First-principles data

Task: estimate the PBEsol result for Pt4AlTlP3I3 (space group P3m1) (-1.5% uniaxial strain along [0001]).
Answer: DOS near EF (about ±0.4 eV) 0.421 states/eV per atom, ΔE vs. the undeformed cell 0.443 meV/atom and uniaxial stress σ (positive in tension) -0.557 GPa

Task: estimate the PBE result for W3Nb3C2N4 (space group Cm) (biaxially strained by +0.75% in the (001) plane).
Answer: DOS near EF (about ±0.4 eV) 0.191 states/eV per atom, ΔE vs. the undeformed cell 2.421 meV/atom and average in-plane normal stress (+ tensile, − compressive) 4.967 GPa

Q: What does revPBE give for Ni2PtTiSi8 (space group Cmmm)?
A: The DOS near EF (about ±0.4 eV) is 0.415 states/eV per atom.

Q: What does r2SCAN give for HfZrTi4N6 (space group C2/m)?
A: The DOS near EF (about ±0.4 eV) is 0.403 states/eV per atom.

Q: What does LDA give for W3TaS2Se6 (space group Pm) (+0.75% uniaxial deformation along [001])?
A: The DOS near EF (about ±0.4 eV) is 0.260 states/eV per atom, the ΔE vs. the undeformed cell is 0.258 meV/atom and the uniaxial stress σ (positive in tension) is 0.564 GPa.

Q: What does LAK give for MnMg4Ca (space group P-6m2)?
A: The DOS near EF (about ±0.4 eV) is 0.558 states/eV per atom, the spin polarisation near the Fermi level is -12.77 % and the maximum atom-resolved spin moment is 4.400 μB.

Task: estimate the MS2 result for Li2Pb5 (space group P4/mbm) (remark: doubtful: the k-mesh, or the interpolation on it, may be too coarse).
Answer: DOS near EF (about ±0.4 eV) 0.401 states/eV per atom

Q: What does PBEsol give for SnSiGe2 (space group P31m) (-1.5% biaxial strain in the (0001) plane)?
A: The DOS near EF (about ±0.4 eV) is 0.103 states/eV per atom, the ΔE vs. the undeformed cell is 5.421 meV/atom and the average in-plane normal stress (+ tensile, − compressive) is -2.245 GPa.

Q: What does vdW-DF-cx give for CrFe2Co2Ni7 (space group P-4m2)?
A: The DOS near EF (about ±0.4 eV) is 1.058 states/eV per atom, the spin polarisation near the Fermi level is -16.00 % and the maximum atom-resolved spin moment is 2.831 μB.

Task: estimate the PBE+D3(BJ) result for Mo3TiS8 (space group Imm2).
Answer: DOS near EF (about ±0.4 eV) 0.301 states/eV per atom

Q: What does r2SCAN give for Ga3Ti2Hf3 (space group P63/mcm) (biaxially strained by -0.8% in the (0001) plane)?
A: The DOS near EF (about ±0.4 eV) is 0.612 states/eV per atom, the spin polarisation near the Fermi level is -7.55 % and the maximum atom-resolved spin moment is 0.548 μB.

Task: estimate the PBEsol result for Co8MoNb2Ta (space group R3m) (+2% biaxial strain in (0001), no Poisson relaxation).
Answer: DOS near EF (about ±0.4 eV) 1.541 states/eV per atom, spin polarisation near the Fermi level -6.10 %, maximum atom-resolved spin moment 0.467 μB, ΔE vs. the undeformed cell 17.17 meV/atom and average in-plane normal stress (+ tensile, − compressive) 11.38 GPa

Q: What does revTPSS give for Sn7Ir5 (space group I4mm) ([001] axis strained by +3%, remaining dimensions unchanged) (remark: doubtful)?
A: The DOS near EF (about ±0.4 eV) is 0.373 states/eV per atom.

Task: estimate the LDA result for Al4Ga2N3Sb3 (space group P3m1) (at 1.5 GPa).
Answer: DOS near EF (about ±0.4 eV) 0.287 states/eV per atom

Task: estimate the LDA result for Ag2AuCo (space group Pmm2) (spin polarization neglected) (remark: doubtful).
Answer: DOS near EF (about ±0.4 eV) 1.198 states/eV per atom

Q: What does LDA give for Ti4S3Se3Te2 (space group Pm) (remark: doubtful)?
A: The DOS near EF (about ±0.4 eV) is 0.638 states/eV per atom.

Q: What does LDA give for SnZnO2 (space group P4mm) (at 1.5 GPa)?
A: The DOS near EF (about ±0.4 eV) is 0.135 states/eV per atom.

Q: What does SCAN give for Sb8Se3Te (space group P3m1) (remark: doubtful)?
A: The DOS near EF (about ±0.4 eV) is 0.429 states/eV per atom.

Q: What does PBE+D3(BJ) give for CdTe5 (space group Pmna) (+1% uniaxial deformation along [010])?
A: The DOS near EF (about ±0.4 eV) is 0.512 states/eV per atom and the uniaxial stress σ (positive in tension) is 0.715 GPa.

Task: estimate the AM05 result for SrCaPt10 (space group P6/mmm).
Answer: DOS near EF (about ±0.4 eV) 0.722 states/eV per atom

Task: estimate the SCAN result for WZrN2 (space group P-6) (biaxially strained by -1% in the (0001) plane).
Answer: DOS near EF (about ±0.4 eV) 0.154 states/eV per atom

Q: What does PBE+D3 give for ordered Sn0.25Ge0.25Si0.5S2 (space group Pmmm)?
A: The DOS near EF (about ±0.4 eV) is 0.219 states/eV per atom.

Task: estimate the r2SCAN result for NiCoRu2Si8 (space group Cm) (-2% uniaxial deformation along [001]).
Answer: DOS near EF (about ±0.4 eV) 0.267 states/eV per atom, ΔE vs. the undeformed cell 3.344 meV/atom and uniaxial stress σ (positive in tension) -3.913 GPa

Task: estimate the WC result for TaNbRu2 (space group P4mm) (remark: doubtful: the average over energy may be far from the value at the Fermi level itself, and can even change the other way).
Answer: DOS near EF (about ±0.4 eV) 0.856 states/eV per atom